crystal & system & functional & remark & result \\
\hline
gas-phase dissociative electron attachment e⁻ + GaMe3(C2H4) → GaMe2(C2H4)⁻ + CH3 & - & ωB97M-V//ωB97X-D3(BJ) & not checked against measurements & thermochemical threshold energy at 0 K 1.70 eV \\
C2H4 adsorbed on Si-terminated TaSi2(10-12) & - & RPBE//rev-vdW-DF2 & the same calculation in rev-vdW-DF2 missed its lab check & adsorption energy (negative if bound) -0.36 eV; formation energy (against CH4(g) and H2(g)) 2.06 eV \\
substrate-free ZrO$_2$ film with a thickness of 6 cation layers, cut parallel to the (001) plane of the polar Pca21 crystal & polar axis c, with 1 × (O added as a peroxide) on each face per 27 Å² cell, faces named by its polarization as cut & r²SCAN+rVV10 & not checked against measurements; the film left that phase as it relaxed, and what it became depends on the search & excess stress per face along the cell's 5.06 Å edge (positive if tensile) 0.66 N/m; excess stress per face perpendicular to the cell's 5.06 Å edge (positive if tensile) 6.03 N/m; magnitude of the shear excess stress per face along the cell's 5.06 Å edge 4.98 N/m \\
am-Al$_2$O$_3$ with 7.2 F per nm² of surface & reaction Al(py)2* + 3 F* → Al vacancy + AlF3(py)2(g) (py = pyridine) at a top Al atom (originally bonded to 2 O and 2 F), periodic surface cell, 1.11 nm² in area & ωB97M-V//r²SCAN+rVV10 & not checked against measurements; a state may be metastable; crowded by its periodic images; one patch of a glass that a learned potential made; the surface is metastable, as it has a lower form & desorption energy of the etch product 3.14 eV \\
clean TiN(100) surface & bis(ethylcyclopentadienyl)ruthenium adsorbed on a full inhibitor layer of thiophene (bound by thiophene → C4H3S* + ½ H2; 3.9 per nm²), 1.78 nm² of surface per supercell & optB88-vdW//r²SCAN+rVV10 & not checked against measurements & molecular adsorption energy (negative if bound) -1.12 eV \\
the gas-phase protolysis PtCl2(CO)2 + CH3CH(CH3)OH → Pt(CH3CH(CH3)O)Cl(CO)2 + HCl & - & ωB97X-D3(BJ) & - & transition-state entropy at 298 K and 1 bar (relative to the separated reactants, singlet path, step 1 of 2) -176.1 J/(mol K); zero-point contribution to the transition-state enthalpy (relative to the separated reactants, singlet path, step 1 of 2) 2.7 kJ/mol \\
AlMe3 adsorbed on bare Si(111), with adatoms and rest atoms (2×2) & adsorbed without dissociation, 0.65/nm² & rev-vdW-DF2//r²SCAN+rVV10 & the same calculation in r2SCAN+rVV10 missed its lab check; at best metastable, as a reacted form is lower in r2SCAN+rVV10 & adsorption energy (against half a free Al2Me6 molecule) -0.62 eV \\
otherwise H-covered Si0.25Ge0.75(001)-2×1 & band of the umbrella of GeH3 bonded to Si (2 modes per cell) at the reacting site after the step Ge2H6(g) → GeH3* + GeH3* (at the two atoms of one dimer (bare Si and bare Si)), 2.5 nm² cell & r²SCAN+rVV10 & the product may have lower forms & harmonic wavenumber (intensity-weighted mean) 771 cm-1; harmonic wavenumber with D in place of H 553 cm-1 \\
amorphous InGaZnO_x (In/Ga/Zn molar ratio 2/2/1) & O atom (bonded to 2 In, 1 Ga and 1 Zn; 3.00 Å from the defect) at interstitial H (charge +1; as a hydroxyl; nearest metals Ga at 2.3 Å, Zn at 2.6 Å, Ga at 2.9 Å, In at 3.1 Å and Ga at 3.2 Å) & r2SCAN & such values missed their lab check; a learned potential made the glass; includes a lasting rearrangement of the glass & quadrupole coupling C_Q of ¹⁷O -2.51 MHz; field-gradient asymmetry η 0.60 \\
bare W(110) & surface W atom (bonded to 10 W, and to S of the adsorbate; level with the adsorbate-free surface's top heavy atom; one of 3 alike) beside reacted H2S (split into S (on W) and 2 × H (on W)), coverage 0.88 per nm² & r²SCAN ΔSCF on r²SCAN+rVV10 geometries & its lab check passed, but had no case like this; other products may be lower & core-level W 4f7/2 binding energy (from the Fermi level, calibrated to one measured line) 31.29 eV; core-level W 4f7/2 binding-energy shift (relative to the substrate's own line) -0.10 eV; initial-state part of the W 4f7/2 shift (relative to the substrate's own line) 0.03 eV; final-state (screening) part of the W 4f7/2 shift (relative to the substrate's own line) -0.13 eV \\
Cr at the Σ7 (21-30)[0001] symmetric tilt grain boundary in hcp Ru & one solute atom per 0.61 nm² & PBEsol & only its sign in r2SCAN was checked against measurements; the host has moments that may be an artifact & Rice-Wang change in the work of separation per solute atom (negative if embrittling) (solute at its most stable site on either fracture surface) -0.32 eV \\
a-In-Ga-O (cation ratio In:Ga = 1:5) & O atom (bonded to 2 In and 1 Ga; 3.40 Å from the defect) at an O vacancy holding one H (charge -1; as H on metal; the missing O was bonded to 1 In and 3 Ga; nearest metals Ga at 1.5 Å, Ga at 2.1 Å, Ga at 2.1 Å, In at 2.3 Å and In at 3.5 Å) & r2SCAN & such values missed their lab check; a learned potential made the glass; metals trap two of the electrons, and in HSE06 such forms are almost never as stable as charge +1 & quadrupole coupling C_Q of ¹⁷O 5.38 MHz; field-gradient asymmetry η 0.68 \\